Computed values

| compound | symmetry | system | theory | remark | result |
|---|---|---|---|---|---|
| solid hydrogen peroxide (HO) | P41212 | - | LDA | doubtful: the cell may not be fully relaxed; without LO-TO splitting | highest Γ-point phonon frequency 2524 cm^-1 |
| Si4GeSn3 | P2 | -1.2% uniaxial strain along [001] | r²SCAN | - | strain energy Es 0.951 meV/atom; tension-positive uniaxial stress -0.989 GPa |
| ordered Na0.5Li1.5BF5 | C2/m | +1% (001) biaxial strain | GW (G0W0@HSE06) | - | calculated band gap 12.53 eV |
| Na2Li2ZrO4 | C2/m | - | SG4 | doubtful | hole effective mass mh* harmonically averaged over directions 1.405 m_e |
| HfRuGa5 | P4/mmm | - | PBEsol | - | room-temperature resistivity 21.6 micro-ohm cm |
| Ge2CSi5 | I-4 | - | PBEsol | - | volume 17.5 Å^3/atom |
| ordered ZnS0.5Se0.25Te0.25 | Pm | +0.8% uniaxial strain parallel to [100] | r²SCAN | - | εs 9.5 |
| Mo4Ir3Rh | I4/mmm | - | LDA | doubtful: it includes the strain energy of another functional's geometry | mixing energy relative to MoIr and MoRh in the P4/mmm structure -2.039 meV/atom |
| YRuCu | Imma | -1% (001) biaxial strain | N12 | - | electronic DOS in a window of about ±0.2 eV centered on the Fermi energy 0.608 states/eV per atom |
| AlGeTe3 | P-31m | - | r2SCAN+rVV10 | without LO-TO splitting | highest Γ-point phonon frequency 293 cm^-1 |
| Ge2Te2SSe | Cm | - | optB88-vdW | doubtful: it includes the strain energy of another functional's geometry | mixing energy relative to Ge2S3Se and Ge2Te3Se in the Cm structure 12.41 meV/atom |
| B4PAsSb2 | Pmm2 | - | r²SCAN | without LO-TO splitting | highest Γ-point phonon frequency 706 cm^-1 |
| HfAsN | P4/nmm | - | PET-MAD-S 1.6 (machine-learned potential) | - | volume 16.7 Å^3/atom |
| YSc3 | P63/mmc | - | r2SCAN+SOC | - | electronic DOS in a window of about ±0.2 eV centered on the Fermi energy 1.934 states/eV per atom |
| W2Al | P-3m1 | - | PBEsol | - | volume 15.3 Å^3/atom |
| MoMn2Al | Fm-3m | -3% (001) biaxial strain | LDA (VWN) | - | magnetic moment 0.26 Bohr magnetons per atom |